Computed values

DD-r2SCANH run on scheelite-type ScVO4 (I41/a) finished: excess of the least direct gap over the band gap by DD-r2SCANH = 0.00 eV
r²SCAN run on Y4Pt3Zn intermetallic (Pmm2) finished: shear modulus = 31 GPa, Young's modulus = 84 GPa
r2SCAN+rVV10 run on anticotunnite caesium selenide finished: shear modulus = 6 GPa, Young's modulus = 15 GPa
r²SCAN run on antiperovskite Lu3InN (Pm-3m), (210) surface finished: work function = 3.5 eV
r²SCAN run on AcNiSn intermetallic (P2_1/c) finished: bulk modulus = 62 GPa
r²SCAN run on YRu intermetallic (Pm-3m), (110) surface finished: surface energy = 1.7 J/m²
HSE run on yttrium zirconium oxide (Y4Zr3O12) (P-1) finished: volume = 13 Å³ per atom
r²SCAN run on sellaite (magnesium fluoride) finished: shear modulus = 55 GPa, Young's modulus = 141 GPa [measured: shear modulus 54.5 GPa (polycrystal), Young's modulus 114 GPa (polycrystal)]